Calculated properties

compound & system & theory & remark & log10 of the uptake rate on Ru(0001) over that on crystalline HfO2 (150 °C) & log10 of the uptake rate on Ru(0001) over that on crystalline HfO2 (250 °C) & log10 of the uptake rate on Ru(0001) over that on crystalline HfO2 (350 °C) \\
\hline
bare Ru(0001) versus hydroxylated monoclinic HfO2(-111), with 2.3 terminal OH and 2.3 bridging OH per nm² & initial uptake of bis(ethylcyclopentadienyl)ruthenium with no inhibitor, precursor at 10 Pa & transition-state theory on r²SCAN+rVV10 (no better than guessing on published processes) & this method missed its lab check on sticking probabilities; first steps on ideal surfaces, not a film's selectivity; this approach missed its lab check on selectivity; uptake on Ru(0001) may be too high; uptake on crystalline HfO2 may be too high & 18.3 & 14.6 & 12.5 \\